DFT results

We ran HSEsol on CsLiMnTe2 (No. 119) (remark: not the ground state) and found that its lowest optical phonon at the zone centre (negative if imaginary) is 50.60 cm⁻¹. We ran EAM (force field) on TiPt6Pd (No. 123) (+2% (001) biaxial strain, out-of-plane dimension fixed) and found that its lowest optical phonon at the zone centre (negative if imaginary) is 55.46 cm⁻¹. When SrTa2Si2C (No. 123) is calculated with GGA-PBEsol, the lowest optical phonon at the zone centre (negative if imaginary) is 120.7 cm⁻¹. When Cd3Zn2S3Se2 (No. 160) is calculated with GGA-PBEsol, the lowest optical phonon at the zone centre (negative if imaginary) is 29.08 cm⁻¹. When LaMg6In2 (No. 123) is calculated with r²SCAN, the lowest optical phonon at the zone centre (negative if imaginary) is 61.45 cm⁻¹. We ran r²SCAN on GaAsO4 (No. 65) (lattice parameters set to AlAsO4 values) and found that its lowest optical phonon at the zone centre (negative if imaginary) is 101.0 cm⁻¹, its mean electronic relative permittivity is 3.938 and its long-wavelength refractive index (mean over directions) is 1.984. We ran GGA-PBEsol on La6BiO12 (No. 148) and found that its lowest optical phonon at the zone centre (negative if imaginary) is 91.85 cm⁻¹. We ran PET-MAD-S 1.6 (machine-learned potential) on CsRbGeCl4 (No. 107) ([110] axis strained uniaxially by +2%) and found that its lowest optical phonon at the zone centre (negative if imaginary) is -115.9 cm⁻¹. When ZrMo2C (No. 65) is calculated with GGA-PBEsol, the lowest optical phonon at the zone centre (negative if imaginary) is 139.4 cm⁻¹. We ran GGA-PBEsol on ZrPd3Au2 (No. 65) (+2% (001) biaxial strain, out-of-plane dimension fixed) and found that its lowest optical phonon at the zone centre (negative if imaginary) is 74.80 cm⁻¹. We ran PET-OMat-S (machine-learned potential) on MgPb2SnSe4 (No. 12) and found that its lowest optical phonon at the zone centre (negative if imaginary) is 44.35 cm⁻¹. We ran GGA-PBEsol on Ti3MoC4 (R-3m) and found that its lowest optical phonon at the zone centre (negative if imaginary) is 128.4 cm⁻¹, its resistivity from phonons at 300 K (in the basal plane) is 39.42 μΩ cm, its resistivity from phonons at 300 K (along c) is 33.90 μΩ cm, its electron-phonon coupling constant λ is 0.725 and its electrons' mean free path at 300 K is 5.717 nm.